Calculated properties

| compound | symmetry | system | theory | remark | result |
|---|---|---|---|---|---|
| Cr | Pm-3n | Ni substituting for Cr (14-fold site), 1 in 32 | GGA-PBEsol | - | ΔE_sub 0.64 eV |
| PtCuGa4 | P4/mmm, #123 | (101) face, 13.5-Å-thick slab | r²SCAN | - | surface energy γ 1.02 J/m2 |
| CsCl-type PdAl | - | tin at the palladium position (SnPd), 1 out of 16 | GGA-PBEsol | - | average DOS within approximately ±0.4 eV of the Fermi level 0.290 states/eV per atom |
| Ga7P2As2Sb3 | Cm, #8 | germanium at the antimony position (GeSb) (site 1 of 3), 1 out of 9 | r²SCAN | - | ΔE_sub 0.23 eV |
| SrSc4Ni5 | P4/mmm, #123 | - | MACE-MPA-0 (machine-learned potential) | - | elastic stiffness c44 23.45 GPa; polycrystalline Poisson's ratio ν (Hill average) 0.310; longitudinal sound speed in the polycrystalline material 4.758 km s⁻¹; polycrystalline shear wave velocity 2.496 km s⁻¹; Debye temperature (elastic) 320.8 K |
| PdAl4Si | I41/amd, #141 | - | PET-MAD-S 1.6 (machine-learned potential) | - | elastic stiffness c44 37.39 GPa; polycrystalline Poisson's ratio ν (Hill average) 0.344; longitudinal sound speed in the polycrystalline material 6.044 km s⁻¹; polycrystalline shear wave velocity 2.949 km s⁻¹; Debye temperature (elastic) 380.9 K |
| IrGe4 | P3121, #152 | gold at the iridium position (AuIr), 1 out of 6 | r2SCAN-L | - | average DOS within approximately ±0.4 eV of the Fermi level 0.219 states/eV per atom |
| Th2Pd2In | P4/mbm | neutral Th-on-In antisite, 30-atom cell, from the pure elements | PET-MAD-S 1.6 (machine-learned potential) | - | formation energy 1.46 eV |
| 2H-WTe2 | - | nickel at the tungsten position (NiW), 1 out of 8 | SevenNet-0 (machine-learned potential) | doubtful: it includes the strain energy of another functional's geometry | ΔE_sub 0.19 eV |
| CaNi2Ga2 | I4/mmm | - | r²SCAN | - | average DOS within approximately ±0.2 eV of the Fermi level 0.578 states/eV per atom |
| BaSrTiSe4 | P21/m, #11 | neutral barium vacancy defect (VBa), 28-atom cell, chemical potentials of the pure elements | PET-MAD-S 1.6+D3(BJ) (machine-learned potential) | - | formation energy 7.17 eV |
| tetragonal WO3 | P4/ncc, #130 | hafnium at the tungsten position (HfW), 1 out of 8 | GGA-PBEsol | doubtful | ΔE_sub 0.20 eV |
| Tl2Pb2Se3 | C2/m | (110) surface, 8.2 Å film | GAM | doubtful: it includes the strain energy of another functional's geometry | surface energy γ 0.17 J/m2 |
| CaZnIn2N2 | Imma, #74 | - | PET-OMAD-S (machine-learned potential) | - | volume per atom 16.5 Å^3/atom |
| Ta2W4Mo | Cm, #8 | neutral molybdenum on the tantalum site (MoTa) (next to 1 Mo, 2 Ta and 5 W), 28 atoms/cell | r²SCAN | - | average outward movement of the atoms coordinating the defect site -0.021 Å; largest host-atom relaxation distance 0.030 Å |
| La2ZnCrO6 | R-3 | neutral Cr vacancy, 40-atom cell, from the pure elements | GGA-PBEsol | - | formation energy 6.78 eV |
| TiAl5 | C2/m, #12 | (010) face, 8.5-Å-thick slab | EAM (force field) | - | surface energy γ 0.93 J/m2 |
| Ta5W6Mo | Immm | - | SevenNet-0 (machine-learned potential) | - | volume per atom 16.9 Å^3/atom |
| CoPtNi3 | I4mm, #107 | (110) face, 7.3-Å-thick slab | TM | - | magnetization M 0.84 Bohr magnetons per atom |
| ScHf2N3 | P-3m1 | - | GGA-PBEsol | - | average DOS within approximately ±0.4 eV of the Fermi level 0.268 states/eV per atom |
| Rh | R-3m, #166 | (0001) face, 6.5-Å-thick slab | HSE | - | average DOS within approximately ±0.2 eV of the Fermi level 0.808 states/eV per atom |
| Mn2Fe5Co | P3m1, #156 | - | MEAM (force field) | - | elastic stiffness c44 38.46 GPa; polycrystalline Poisson's ratio ν (Hill average) 0.373; longitudinal sound speed in the polycrystalline material 5.425 km s⁻¹; polycrystalline shear wave velocity 2.438 km s⁻¹; Debye temperature (elastic) 359.7 K |
| Ti4Zr2C5 | R-3m, #166 | neutral titanium vacancy defect (VTi) (site 1 of 2), 33 atoms/cell | GGA-PBEsol | - | average DOS within approximately ±0.4 eV of the Fermi level 0.436 states/eV per atom |
| Sr3As2 | P-3m1, #164 | - | r²SCAN | doubtful: it relaxed to a cell whose proportions differ from the given one's by over 8% | hole conductivity effective mass (directional harmonic mean) 0.458 m_e; G_Hill 11.94 GPa; aggregate Young's modulus Y (VRH) 30.88 GPa; elastic stiffness c11 66.43 GPa; elastic stiffness c12 31.11 GPa |
| BaCaPb | P4/nmm, #129 | (101) face, 13.3-Å-thick slab | r2SCAN+rVV10 | - | surface energy γ 0.94 J/m2 |
| AgZn7Ga4 | P-3m1, #164 | neutral silver on the zinc site (AgZn) (site 2 of 4), 48 atoms/cell | r2SCAN+D3(BJ) | - | average DOS within approximately ±0.4 eV of the Fermi level 0.299 states/eV per atom |
| SrSiO3 | Pm-3m | - | r²SCAN | - | unit cell dimension a 3.658 Å |
| TiPt2Se3Te3 | P3m1 | I substituting for Te (site 1 of 3), 1 in 12 | BEEF-vdW | doubtful | maximum atom-resolved spin moment 0.392 μ_B |
| OsRuRh8 | P2/m, #10 | - | r2SCAN+rVV10+SOC | - | heat of formation 0.01 eV per atom |
| ZrAu2 | I4/mmm, #139 | (100) face, 5.3-Å-thick slab | BEEF-vdW | doubtful: it includes the strain energy of another functional's geometry | surface energy γ 1.69 J/m2 |
| LuPb2 | I4/mmm, #139 | (100) face, 11.5-Å-thick slab | GGA-PBEsol | - | electron work function 3.55 eV |
| HfZrVS6 | Cm | sheet, 2 layers | r2SCAN+D3(BJ) | - | calculated bandgap 0.18 eV |